Calculated properties

According to HSEsol, a neutral Rh-on-Mg antisite (next to 8 Mg and 2 Rh) in triclinic LaMg₉Rh₃ (P-1, triclinic) (cell size N_atoms = 26) has a DOS within ~0.4 eV of EF of 0.477 states/eV per atom.
According to HSE06, P substituting for N in MgZr3N (Pm-3m) (1 in 8) has a DOS within ~0.4 eV of EF of 0.437 states/eV per atom.
According to HSE06, a Mg dopant on a Ge site in trigonal Ge₂Nb (P3₂12, trigonal) (site fraction 1/18) has a DOS within ~0.4 eV of EF of 0.269 states/eV per atom.
At the rVV10 level, a neutral Mn-on-Co antisite in tetragonal CoMnNiPd (P4₂/mmc, tetragonal) (cell size N_atoms = 32) shows a DOS within ~0.4 eV of EF of 1.260 states/eV per atom, a spin polarization P close to the Fermi level of 10.17 %, a total spin moment ms of the cell of 43.06 μB and a maximum spin magnetic moment on a single atom of 3.254 μB.
At the HSE06 level, a neutral vacancy on the W sublattice (site 2 of 3) in tetragonal Mo₃W₅ (P4/mmm, tetragonal) (cell size N_atoms = 32) shows a DOS within ~0.4 eV of EF of 0.444 states/eV per atom.
According to r2SCAN, tetragonal Fe₂GeSi (P4/mmm, tetragonal) (remark: doubtful) has a DOS within ~0.4 eV of EF of 0.368 states/eV per atom.
At the r2SCAN level, a Sc dopant on a Zr site (next to 12 Al and 4 Zr) in rhombohedral Al₈YZr₃ (R3m, rhombohedral) (site fraction 1/12) shows a DOS within ~0.4 eV of EF of 0.373 states/eV per atom.
At the HSE06 level, a Pt dopant on an Ir site (4-fold site) in tetragonal B₂Ir₅Mg₂Ti (P4/mbm, tetragonal) (site fraction 1/20) shows a DOS within ~0.4 eV of EF of 0.153 states/eV per atom.